Simulation summary

Compound & Case & Method & Remark & Result \\
\hline
amorphous In-Ga-Zn-O (In:Ga:Zn = 2:1:1) & O atom (bonded to 3 In and 1 Zn; 2.73 Å from the defect) at an O vacancy holding one H (charge +1; as H on metal; the missing O was bonded to 1 In and 2 Ga; nearest metals Ga at 1.7 Å, Ga at 2.2 Å, In at 2.3 Å, In at 3.0 Å and Zn at 3.4 Å) & r2SCAN meta-GGA & such values missed their lab check; a learned potential made the glass & quadrupole coupling C_Q of ¹⁷O -0.96 MHz; field-gradient asymmetry η 0.82 \\
amorphous In-Ga-Zn-O (In:Ga:Zn = 2:3:1) & O atom (bonded to 1 In, 1 Ga and 2 Zn; 2.79 Å from the defect) at interstitial H (charge -1; as H on metal; nearest metals Zn at 1.7 Å, Zn at 2.0 Å, In at 2.4 Å, In at 2.8 Å and Ga at 3.6 Å) & LAK on r2SCAN geometries & such values missed their lab check; a learned potential made the glass; usually not the lowest form at this charge; includes a lasting rearrangement of the glass & quadrupole coupling C_Q of ¹⁷O -2.05 MHz \\
amorphous In-Ga-Zn-O (In:Ga:Zn = 3:1:1) & O atom (bonded to 1 In and 2 Ga; 2.61 Å from the defect) at interstitial H (charge +1; as a hydroxyl; nearest metals In at 2.4 Å, Zn at 2.6 Å, In at 2.6 Å, In at 2.9 Å and Ga at 3.0 Å) & LAK on r2SCAN geometries & such values missed their lab check; a learned potential made the glass & quadrupole coupling C_Q of ¹⁷O 4.67 MHz \\
low-density amorphous structure of InGaZnO$_4$ at 4.75 grams per cubic centimetre & O atom (bonded to 2 In and 1 Zn; 3.14 Å from the defect) at an O vacancy with one H 4.1 Å away (charge +1; as H on metal; the missing O was bonded to 2 Ga and 1 Zn; the metals nearest to the vacant site are Zn at 2.0 Å, Ga at 2.5 Å, Ga at 3.3 Å, In at 3.6 Å and In at 3.7 Å) & LAK on r2SCAN geometries & such values missed their lab check; a learned potential made the glass; includes a lasting rearrangement of the glass & quadrupole coupling C_Q of ¹⁷O 5.48 MHz \\
amorphous Ga-Zn-O with Ga:Zn = 5:1 & O atom (bonded to 3 Ga; 3.08 Å from the defect) at an O vacancy (charge 0; the missing O was bonded to 3 Ga; nearest metals Ga at 1.2 Å, Ga at 1.7 Å, Ga at 2.6 Å, Ga at 3.1 Å and Ga at 3.1 Å) & LAK on r2SCAN geometries & such values missed their lab check; a learned potential made the glass; includes a lasting rearrangement of the glass & quadrupole coupling C_Q of ¹⁷O 5.46 MHz \\
amorphous In-Ga-Zn-O (In:Ga:Zn = 1:1:4) & O atom (bonded to 1 In and 3 Zn; 3.39 Å from the defect) at an O vacancy with one H 3.4 Å away (charge -1; as H on metal; the missing O was bonded to 1 Ga and 2 Zn; the metals nearest to the vacant site are Zn at 1.6 Å, Zn at 1.7 Å, Zn at 2.1 Å, Zn at 2.2 Å and Zn at 3.3 Å) & LAK on r2SCAN geometries & such values missed their lab check; a learned potential made the glass; it may ionize in a larger cell; metals trap two of the electrons, and in HSE06 such forms are almost never as stable as charge +1; includes a lasting rearrangement of the glass & quadrupole coupling C_Q of ¹⁷O -3.03 MHz \\
amorphous In-Ga oxide (In:Ga = 2:1) & O atom (bonded to 4 In; 2.91 Å from the defect) at interstitial H (charge -1; as H on metal; nearest metals In at 1.8 Å, In at 2.3 Å, Ga at 2.5 Å, In at 3.2 Å and Ga at 3.5 Å) & LAK on r2SCAN geometries & such values missed their lab check; a learned potential made the glass; usually not the lowest form at this charge & quadrupole coupling C_Q of ¹⁷O -1.13 MHz \\
amorphous In-Zn-O with In:Zn = 2:1 & O atom (bonded to 2 In and 1 Zn at 1.93 to 2.12 Å) (the lower in coupling of 2 such), pristine structure from quench run 8 & r2SCAN with semicore states & such values missed their lab check; a learned potential made the glass & quadrupole coupling C_Q of ¹⁷O 3.95 MHz \\
amorphous In-Zn oxide (In:Zn = 5:1) & O atom (bonded to 2 In and 1 Zn; to 3 In and 1 Zn without the defect; 3.21 Å from the defect) at an O vacancy with one H 2.8 Å away (charge -1; as H on metal; the missing O was bonded to 2 In and 1 Zn; the metals nearest to the vacant site are In at 1.8 Å, Zn at 1.9 Å, In at 2.5 Å, Zn at 2.7 Å and In at 3.6 Å) & HSE06 on r2SCAN geometries & such values missed their lab check; a learned potential made the glass; it may ionize in a larger cell; metals trap two of the electrons, and in HSE06 such forms are almost never as stable as charge +1 & quadrupole coupling C_Q of ¹⁷O 3.82 MHz \\
amorphous In-Zn-O with In:Zn = 1:3 & O atom (neighbours Zn at 1.92 Å (which has 4 O), Zn at 1.98 Å (4 O), Zn at 2.04 Å (4 O), Zn at 2.14 Å (4 O); 2.38 Å from the defect) at an O vacancy holding two H (charge 0; as two H on metals; the missing O was bonded to 4 Zn; nearest metals Zn at 1.7 Å, Zn at 2.0 Å, Zn at 2.5 Å, Zn at 3.1 Å and Zn at 3.4 Å) & HSE06 on r2SCAN geometries & such values missed their lab check; a learned potential made the glass; includes a lasting rearrangement of the glass; the sign means little, as η is near 1 & quadrupole coupling C_Q of ¹⁷O -2.85 MHz; field-gradient asymmetry η 0.98 \\
amorphous In-Ga-Zn-O (In:Ga:Zn = 1:3:6) & O atom (bonded to 1 Ga and 2 Zn; 3.04 Å from the defect) at interstitial H (charge -1; as a hydroxyl; nearest metals Ga at 2.5 Å, Zn at 2.5 Å, In at 3.0 Å, In at 3.0 Å and Ga at 3.0 Å) & r2SCAN meta-GGA & such values missed their lab check; a learned potential made the glass; it may ionize in a larger cell; metals trap two of the electrons, and in HSE06 such forms are almost never as stable as charge +1 & quadrupole coupling C_Q of ¹⁷O 3.86 MHz; field-gradient asymmetry η 0.86 \\
amorphous In$_2$O$_3$ (a-In$_2$O$_3$) & O atom (bonded to 5 In; 2.77 Å from the defect) at interstitial H (charge -1; as H on metal; nearest metals In at 1.8 Å, In at 2.0 Å, In at 2.9 Å, In at 3.1 Å and In at 3.1 Å) & r2SCAN meta-GGA & such values missed their lab check; a learned potential made the glass; usually not the lowest form at this charge; includes a lasting rearrangement of the glass; the sign means little, as η is near 1 & quadrupole coupling C_Q of ¹⁷O -1.19 MHz; field-gradient asymmetry η 0.92 \\